First-principles data

Calculations on a Mo atom (in C10H24MoN3; bonded to 3 N, and to 2 Mo of the surface) of reacted Mo(NtBu)2(NMe2)2 (split into C10H24MoN3 (on Mo) and C2H6N (on Mo)) on pristine molybdenum (110) substrate (adsorption density 0.65 nm⁻²) with PBEsol ΔSCF on r²SCAN+rVV10 geometries (remark: not checked against measurements; other products may be lower; less sure for a transition metal in a compound) yield a core-level Mo 3d5/2 binding-energy shift (relative to Mo bonded to 4 N in gaseous Mo(NtBu)2(NMe2)2, after adding the adsorbate-free surface's work function) of -1.85 eV.